Computed values

Crystal & Space group & Case & Theory & Remark & Result \\
\hline
Fe2CoPd & P4/mmm, #123 & -4.5% biaxial strain in (001), no Poisson relaxation & r2SCAN & - & calculated band-gap energy 0.0 eV \\
Sn2ZrTiO6 & P4mm, #99 & - & MACE-MPA-0 (machine-learned potential) & - & mean atomic volume 15 Å³ per atom \\
B4SbN3 & P-43m & - & PBE & - & mean atomic volume 9 Å³ per atom \\
AgCu5Al2 & R-3m, #166 & - & PBE & - & mean atomic volume 13 Å³ per atom \\
Si2GeSn & P3m1 & -0.8% uniaxial strain along [11-20] & GFN1-xTB (tight binding) & - & E_strained − E_unstrained 0.420 meV per atom; tension-positive uniaxial stress -0.609 GPa \\
Ru2IrAg & Pmm2 & -1% biaxial strain in the (001) plane & PBEsol & - & density of states N(E) averaged over approximately EF ± 0.4 eV 1.121 states/eV per atom; E_strained − E_unstrained 4.076 meV per atom; average in-plane normal stress (+ tensile, − compressive) -4.670 GPa \\
Al2TeSe & R3m, #160 & - & r2SCANh & - & calculated band-gap energy 1.7 eV \\
Sc2InGaO6 & R3 & +3% uniaxial strain along [1-100], other dimensions held & HSE03 & - & calculated Eg (direct) 4.427 eV \\
Pt3Pd5Ge8 & Pm & - & PBE & - & a-axis lattice constant 5.812 Å; lattice parameter b 3.679 Å; length of lattice vector c 12.51 Å; mass per unit volume 10.54 g/cm^3; average nearest-neighbour interatomic distance 2.516 Å; lattice angle β of the conventional cell 90.04 ° \\
TiWTe8 & P422, #89 & - & PBE & - & elastic tensor component C44 9.63 GPa \\
SrAl4 & I4/mmm, #139 & -1.5% [001] uniaxial strain & PET-MAD-S 1.6 (machine-learned potential) & without LO-TO splitting & highest optical phonon frequency at Γ 367 cm⁻¹ \\
PdTeSe & P3m1, #156 & - & WC & - & density of states N(E) averaged over approximately EF ± 0.2 eV 0.456 states/eV per atom; avg. Fermi velocity vF 5.810 10⁵ m/s \\